Calculated properties

Compound & Space group & Functional & ΔEf [eV/atom] \\
\hline
CH₆B₆As & P3̄m1 & DFT (r2SCAN) & -0.24 \\
bismuth aluminum selenide BiAl₂Se₄ & P4/nnc & r2SCAN+rVV10 & -0.85 \\
sodium gallium germanide NaGa₂Ge₂ & I4/mmm & DFT (PBE) & -0.08 \\
Y₈C₆I₉ & C2/m & r2SCAN+rVV10 & -1.15 \\
tantalum hydride TaH₂ & P6₃mc & DFT (r2SCAN) & -0.13 \\
Hf₂SeBr₅ & Amm2 & rev-vdW-DF2 & -1.32 \\
barium lanthanum antimonide BaLaSb & I4/mmm & r2SCAN+rVV10 & -1.09 \\
terbium nickel arsenide TbNi₂As₂ & I4/mmm & DFT (r2SCAN) & -0.85 \\
Ba(SCN)2 & P-4m2 & DFT (r2SCAN) & -0.53 \\
Na₂BeSbH & R3m & DFT (r2SCAN) & -0.29 \\
silver mercury iodide Ag₂HgI₄ & P2₁ & DFT (r2SCAN) & -0.31 \\
Na2Te2O7 & Imma & r2SCAN+rVV10 & -1.44 \\